Computed values

At the r2SCAN on HSE06 geometries level, Te on O's site in monoclinic HfO2 (P21/c) (charge +1, spin 1/2, on the O site with 3 Hf at a mean 2.08 Å, about C1 symmetry, nucleus: O with 3 Hf at 2.05 to 2.16 Å, 3.18 Å from the atom with the most spin) (remark: this charge is never the stable one) shows a quadrupole coupling eQVzz/h of ¹⁷O of -0.81 MHz and a net spin on the atom (in its Voronoi cell) of 0.033 electrons.